r²SCAN+rVV10 gives tetragonal K$_{2}$CaCdBi$_{2}$ in P$\bar{4}$m2 (remark: doubtful) a hole mass (harmonic mean over directions) of 0.197 m_e. MACE-MPA-0 (machine-learned potential) gives trigonal LaZrPd$_{2}$Sb$_{2}$ in P$\bar{3}$m1 a shear modulus (Hill average) of 37.96 GPa, a Young's modulus (Hill average) of 100.6 GPa, an elastic constant C11 of 175.1 GPa, an elastic constant C12 of 78.45 GPa, an elastic constant C13 of 67.93 GPa and an elastic constant C33 of 110.5 GPa.